DFT results

TaNbPd<sub>12</sub>Zn<sub>2</sub> (I4/mmm, tetragonal) by r²SCAN → volume 15 Å³/atom
Co<sub>2</sub>Pd<sub>2</sub>Ni<sub>3</sub> (Imm2, orthorhombic), (010) face, 8.8 Å thin film by GGA-PBEsol → net magnetic moment 0.9 μB/atom
NbTaMo<sub>7</sub> (Fmm2, orthorhombic) by SevenNet-l3i5 (machine-learned potential) → formation energy -0.1 eV/atom
HfSbTe<sub>4</sub> (C2/m, monoclinic), 2D sheet, 1-layer by r2SCAN+D3(BJ) → cleavage energy 0.3 J/m2